{"formula": "amorphous mixed oxide of indium, gallium and zinc in the atomic proportions 10:1:1", "case": "O atom (neighbours In at 2.01 Å (which has 6 O), In at 2.10 Å (6 O), In at 2.11 Å (6 O)), defect-free, melt-quenched sample 7, broadened by 1 eV, energy scale aligned to the experimental peak of ZnO", "xc": "r2SCAN with a full core hole", "remark": "such values missed their lab check; a learned potential made the glass", "location of the 5th of 5 maxima in the O K-edge absorption cross-section [eV]": 546.2}
{"formula": "amorphous mixed oxide of indium, gallium and zinc in the atomic proportions 5:1:6", "case": "O atom (neighbours Zn at 1.96 Å (which has 5 O), In at 2.09 Å (5 O), In at 2.14 Å (5 O), In at 2.40 Å (6 O)), quenched sample #7, defects: none, rearranged to lower energy, broadening: 1 eV, energy calibration: measured ZnO peak", "xc": "LAK with a full core hole on r2SCAN geometries", "remark": "such values missed their lab check; a learned potential made the glass", "location of the 5th of 5 maxima in the O K-edge absorption cross-section [eV]": 546.9}
{"formula": "amorphous indium zinc oxide with an atomic In:Zn ratio of 2:1", "case": "O atom (neighbours Zn at 2.04 Å (which has 5 O), In at 2.08 Å (5 O), In at 2.14 Å (6 O), Zn at 2.22 Å (5 O)), defect-free, melt-quenched sample 1, broadened by 1 eV, energy scale aligned to the experimental peak of ZnO", "xc": "r2SCAN with a full core hole", "remark": "such values missed their lab check; a learned potential made the glass", "location of the 5th of 5 maxima in the O K-edge absorption cross-section [eV]": 544.6}
{"formula": "amorphous mixed oxide of indium, gallium and zinc in the atomic proportions 2:3:1", "case": "O atom (neighbours Zn at 1.98 Å (which has 4 O), In at 2.11 Å (5 O), In at 2.11 Å (6 O)), defect-free, melt-quenched sample 8, broadened by 1 eV, energy scale aligned to the experimental peak of ZnO", "xc": "r2SCAN with half a core hole", "remark": "such values missed their lab check; a learned potential made the glass", "location of the 5th of 5 maxima in the O K-edge absorption cross-section [eV]": 543.9}
{"formula": "amorphous mixed oxide of indium, gallium and zinc in the atomic proportions 2:1:1", "case": "O atom (neighbours Ga at 1.85 Å (which has 3 O), Zn at 1.93 Å (5 O), In at 2.07 Å (5 O); 2.33 Å from the defect) at an O vacancy (charge 0; the missing O was bonded to 1 In and 2 Ga; nearest metals Ga at 1.1 Å, Ga at 1.7 Å, In at 2.6 Å, In at 3.0 Å and Zn at 3.3 Å), broadening = 1 eV, energy calibrated to expt. ZnO peak", "xc": "r2SCAN with half a core hole", "remark": "such values missed their lab check; a learned potential made the glass", "location of the 5th of 5 maxima in the O K-edge absorption cross-section [eV]": 542.7}
{"formula": "amorphous In-Ga oxide (In:Ga = 2:1)", "case": "O atom (neighbours Ga at 1.93 Å (which has 5 O), In at 2.13 Å (5 O), In at 2.14 Å (5 O); 2.8 Å from the defect) at an O vacancy (charge 0; the missing O was bonded to 2 In and 1 Ga; nearest metals Ga at 1.7 Å, In at 1.9 Å, In at 2.4 Å, In at 3.0 Å and Ga at 3.1 Å), 1 eV broadening, energy scale calibrated to ZnO's measured peak", "xc": "r2SCAN with half a core hole", "remark": "such values missed their lab check; a learned potential made the glass", "location of the 5th of 5 maxima in the O K-edge absorption cross-section [eV]": 546.7}